Computed values

Ni$_{2}$GeSi (Pmm2), +2.4% [001] uniaxial strain, lateral dimensions fixed by PBEsol (remark: doubtful) -> elastic strain energy 7.161 meV atom⁻¹
Sn$_{3}$Si (P$\bar{4}$m2), uniaxial [110] strain of +1.6% by PBEsol -> elastic strain energy 1.190 meV atom⁻¹, axial stress under uniaxial loading (tensile positive) 0.849 GPa
V$_{3}$Ga$_{3}$N$_{8}$ (P$\bar{6}$), ε$_{biax}$ = +2% in the (0001) plane, all other strains zero by PBEsol -> elastic strain energy 10.11 meV atom⁻¹, ⟨σ$_{∥}$⟩ (tension positive) 6.510 GPa
Zr2AlN (P63/mmc), +2% biaxial strain in the (0001) plane by PET-MAD-S 1.6 (machine-learned potential) -> elastic strain energy 11.28 meV atom⁻¹, ⟨σ$_{∥}$⟩ (tension positive) 5.242 GPa
GeSi$_{5}$N$_{8}$ (I$\bar{4}$), (100) biaxial strain, ε = +4.5% by PBEsol -> elastic strain energy 43.06 meV atom⁻¹, ⟨σ$_{∥}$⟩ (tension positive) 15.64 GPa
Cd$_{2}$MgS$_{2}$Se (P3m1), (11$\bar{2}$0) biaxial strain, ε = -1.6% by MACE-MPA-0 (machine-learned potential) -> elastic strain energy 3.028 meV atom⁻¹, ⟨σ$_{∥}$⟩ (tension positive) -1.138 GPa
AlPtMo$_{6}$ (Pm$\bar{3}$), uniaxial [110] strain of -1.5% by PET-OMat-S (machine-learned potential) -> elastic strain energy 2.346 meV atom⁻¹, axial stress under uniaxial loading (tensile positive) -3.193 GPa
In$_{3}$Ag$_{3}$Mg$_{2}$ (P$\bar{6}$m2), (0001) biaxial strain, ε = +2.4% by PET-OMat-S (machine-learned potential) -> elastic strain energy 3.807 meV atom⁻¹, ⟨σ$_{∥}$⟩ (tension positive) 1.262 GPa